Simulation summary

Zn0.67Mg0.33O:Se (wurtzite, 4.17% of anion sites substituted), cell and ions relaxed to zero stress, single Zn32Mg16O46Se2 SQS cell
functional: r²SCAN+rVV10
remark: not checked against measurements
a: 3.269 Å
cell length c: 5.203 Å